r2SCAN predicts that the (100) facet of tetragonal PbVO₃ has a surface energy of 0.78 J/m^2.